formula & space group & system & functional & remark & result \\
\hline
GaP & F-43m & N on P's site at the intrinsic stacking fault on (111), charge 0 & HSE06 on r2SCAN geometries (VASP) & not checked against measurements & ΔE_seg (site adjacent to the fault plane, nearest position, negative = segregation favored) 0.022 eV; E_seg at the most stable site near the fault, negative for binding 0.006 eV \\
BN & F-43m & Cd replacing B at the coherent twin interface with (111) twin plane, rotation twin, q = -1 & DFT (r2SCAN) & not checked against measurements & dopant segregation energy at the site closest to the fault plane, taken from the side of the polar fault with the lower dopant energy, negative values meaning segregation is favored -0.218 eV; dopant segregation energy at the most favorable site near the fault, taken from the side of the polar fault with the lower dopant energy, negative values meaning segregation is favored -0.326 eV \\
Ge & Fd-3m & N replacing Ge at the coherent twin interface with (111) twin plane, q = +1 & PBEsol on rescaled r2SCAN geometries (VASP) & not checked against measurements & ΔE_seg (site adjacent to the fault plane, nearest position, negative = segregation favored) -0.042 eV; E_seg at the most stable site near the fault, negative for binding -0.042 eV \\
N in place of one Ir atom 0.6 Å below the Si-terminated IrSi(011) surface & - & axes b < a < c, N relaxes off the site & rev-vdW-DF2 & this method missed its lab check on pure metals; reference state: a whole plane shifted sideways, so it may depend on the slab's size & segregation energy relative to the equivalent site 3.5 Å below the surface (negative if this site is favored) -0.25 eV \\
AlSb & F-43m & Fe_Al at the ISF on the (111) plane, q = 0 & HSE06 on r2SCAN geometries & not checked against measurements & ΔE_seg (site adjacent to the fault plane, nearest position, negative = segregation favored) -0.015 eV; E_seg at the most stable site near the fault, negative for binding -0.016 eV \\
GaAs & F-43m & Ti on Ga's site at the extrinsic stacking fault on (111), charge +1 & r2SCAN (VASP) & not checked against measurements; uncertain by about 0.005 eV from the potential step across the fault & dopant segregation energy at the site closest to the fault plane, taken from the side of the polar fault with the lower dopant energy, negative values meaning segregation is favored -0.054 eV; dopant segregation energy at the most favorable site near the fault, taken from the side of the polar fault with the lower dopant energy, negative values meaning segregation is favored -0.071 eV \\
Sn_Ni in NiSi(111) (Ni/Si-terminated, site depth 1.7 Å) & - & lattice parameters b < a < c, Sn moves off the lattice site on relaxation & BEEF-vdW on rescaled rev-vdW-DF2 geometries & the same calculation in rev-vdW-DF2 missed its lab check on pure metals; metastable, as the impurity lies over 1 eV lower away from the site; reference state: metastable, as a structure with a displaced host atom lies over 1 eV lower & segregation energy relative to the equivalent site 4.0 Å below the surface (negative if this site is favored) -1.07 eV \\
GaN & P6_3mc & substitutional Sn on the Ga site at the (11-20) prismatic stacking fault, 1/2[1-101] translation, in the +1 charge state & HSE06 on r2SCAN geometries & not checked against measurements & ΔE_seg (site adjacent to the fault plane, nearest position, negative = segregation favored) -0.015 eV \\